Calculated properties

compound; space group; system; functional; remark; result
SrPd6Si4; P-6m2; neutral point defect Si(Pd) (11-fold site), 33 atoms/cell; HSEsol; -; average DOS within approximately ±0.4 eV of the Fermi level 0.317 states/eV per atom
Y3Cu4Si2(001) surface; C2/m; d_slab = 23.0 Å; HISS; doubtful: the cells may differ in a second way, such as a distortion that only some of them made, so their differences needn't come from the stated change; workfunction 2.99 eV
CaPtAs; P-6m2; -; DFT-PBEsol; -; volume per atom 21.0 Å3/atom
LaIrCoP2; I-4m2; neutral Ir-on-La antisite, 25-atom cell, from the pure elements; DFT-r2SCAN; -; formation energy 4.09 eV
CuNiO2; -; (100) surface slab, film thickness ~7 Å, plane indexed on the ordered lattice, Na replacing the outermost Cu atoms; DFT-PBEsol; -; magnetic moment per atom 0.08 μB/atom
Pb2SnSTe2; P3m1; point defect Br(Te) (next to 6 Pb), 1 of 8 replaced; DFT-r2SCAN; -; "lattice parameter a 4.493 Å; average bond length at the dopant site (6 nearest neighbors) 3.314 Å"
Sr2Ir3Rh; R-3m; -; DFT-PBEsol; -; enthalpy of formation -0.22 eV atom⁻¹
Y6BiSe5; C2/m; -; PET-OMat-S (machine-learned potential); -; enthalpy of formation -1.60 eV atom⁻¹
CrCuMn2O4F4; Immm; -; DFT-HSE06; -; magnetic moment per atom 0.92 μB/atom
Y6CoSn2; P31m; Cd substituting for Sn, 1 in 6; DFT-r2SCAN; -; average DOS within approximately ±0.4 eV of the Fermi level 1.049 states/eV per atom
Cu2ZnSiS3Se; Cm; point defect Cd(Cu), 1 of 8 replaced; DFT-HSE06; -; "theoretical largest gap near EF 1.952 eV; theoretical ε(lowest unoccupied) − ε(highest occupied) 0.000 eV"
Pb6SeS2Br6; C2/m; -; r2SCAN+rVV10; -; electron effective mass m* 0.30 m0